Formula & Symmetry & Case & Method & Remark & Result & measured \\
\hline
monoclinic HfS$_{3}$Zr & C2/m & uniaxial [100] strain of +1.6% & MS1 & - & DOS within ~0.2 eV of E$_{F}$ 0.446 states/eV per atom & - \\
trigonal Mo$_{6}$NbTaTi & P312 & -0.75% isotropic strain within the (0001) plane & DFT-PBEsol & - & DOS within ~0.2 eV of E$_{F}$ 0.675 states/eV per atom; strain energy per atom 1.486 meV atom⁻¹; half-trace of the in-plane stress tensor (compression negative) -1.859 GPa & - \\
trigonal GeMn$_{2}$Rh$_{3}$ & P$\bar{3}$m1 & external pressure of 3 GPa & rVV10 & - & DOS within ~0.2 eV of E$_{F}$ 0.300 states/eV per atom; spin polarization around the Fermi energy 70.32 %; largest local magnetic moment (spin contribution) 3.657 μB; E$_{MAE}$ (easy axis > 0) 0.025 meV atom⁻¹; magnetocrystalline anisotropy energy density (positive for an easy axis) 0.280 MJ/m³; orbital magnetic moment μ$_{L}$ of the most magnetic species 0.026 μB & - \\
Sc4SeO2 & R-3m & - & DFT-r2SCAN & - & DOS within ~0.2 eV of E$_{F}$ 0.462 states/eV per atom & - \\
SrNiPtSn2 & P4/nmm & - & OFR2 & - & DOS within ~0.2 eV of E$_{F}$ 0.557 states/eV per atom & - \\
monoclinic AlInLa$_{4}$Rh$_{4}$ & C2/m & - & optPBE-vdW & - & DOS within ~0.2 eV of E$_{F}$ 0.829 states/eV per atom & - \\
CoPtRu2Si5 & P3m1 & - & DFT-HSE06 & - & DOS within ~0.2 eV of E$_{F}$ 0.249 states/eV per atom & - \\
hexagonal C$_{2}$Cr$_{4}$GaNi & P$\bar{6}$m2 & uniaxial [11$\bar{2}$0] strain of +1.5% & MN12-L & - & DOS within ~0.2 eV of E$_{F}$ 0.871 states/eV per atom & - \\
cubic manganese monotelluride & F$\bar{4}$3m & - & DFT (LDA) & - & DOS within ~0.2 eV of E$_{F}$ 0.865 states/eV per atom; mean magnitude of the group velocity on the Fermi surface 2.893 10⁵ m/s; spin polarization around the Fermi energy -41.66 %; largest local magnetic moment (spin contribution) 3.946 μB; E$_{MAE}$ (easy axis > 0) 0.000 meV atom⁻¹; magnetocrystalline anisotropy energy density (positive for an easy axis) 0.000 MJ/m³ & MnTe (NiAs type, P63/mmc): ordered moment 5 μB (for Mn) \\
cubic Ca$_{2}$FeHfO$_{6}$ & Fm$\bar{3}$m & - & PBEsol+SOC & - & DOS within ~0.2 eV of E$_{F}$ 0.340 states/eV per atom; largest local magnetic moment (spin contribution) 1.651 μB; maximum absolute site-resolved orbital moment m$_{orb}$ 0.054 μB & - \\
trigonal CoHf$_{3}$Ni$_{2}$Si$_{3}$ & P3m1 & - & DFT-r2SCAN & doubtful: the average over energy may be far from the value at the Fermi level itself, and can even change the other way & DOS within ~0.2 eV of E$_{F}$ 0.521 states/eV per atom & - \\
Cu6InSn & P-6m2 & - & LDA (VWN) & - & DOS within ~0.2 eV of E$_{F}$ 0.306 states/eV per atom & - \\